First-principles data

When gaseous CF3CH2OH⁺ (doublet, cation of: 2,2,2-trifluoroethanol) is calculated with ωB97X-D3(BJ), the Hirshfeld spin population on the C atom that bears no H is 0.26 and the Hirshfeld spin population on each F atom is 0.09. We ran ωB97X-D3(BJ) on gaseous CHF=CF (name: 1,2-difluorovinyl radical) and found that its Hirshfeld spin population on the C atom that bears no H is 0.79 and its Hirshfeld spin population on the CH group is 0.04.